{"formula": "Ag3SiO4", "sg": "P-43n", "xc": "DFT (r2SCAN)", "formation energy [eV/atom]": -1.20}
{"formula": "Mg2Ca3As2Te2", "sg": "R-3m", "xc": "r2SCAN+rVV10", "magnetization M [μ_B/atom]": 0.00}
{"formula": "Ni4OF6", "sg": "P-1", "xc": "r2SCAN+U", "magnetization M [μ_B/atom]": 0.00}
{"formula": "MnVSi4 (11-20)", "sg": "P6_422", "case": "treated as non-magnetic", "xc": "DFT (r2SCAN)", "remark": "may be polar", "surface energy per unit area [J m⁻²]": 2.11}
{"formula": "Na4B3H12Br", "sg": "I-42m", "xc": "hybrid DFT (HSE06)", "calculated minimum direct energy gap [eV]": 7.32}
{"formula": "Cu3(BO3)2", "sg": "P-1", "xc": "r2SCAN+U+rVV10", "max. atomic moment [Bohr magnetons]": 0.73, "volume magnetization μ0M [T]": 0.00, "E(lowest non-FM order) − E(FM) [meV per magnetic atom]": -6}
{"formula": "Ba5Sn4O13", "sg": "I4/mmm", "xc": "r2SCAN for the defects, against the other code's G0W0 band edges", "p-type Fermi-level pinning energy relative to the G₀W₀ valence band maximum [eV]": 1.20, "depth of the n-type pinning level below the G₀W₀ quasiparticle CBM [eV]": -1.17}
{"formula": "Be61La4Si6", "sg": "P321", "xc": "DFT (r2SCAN)", "formation energy [eV/atom]": -0.10}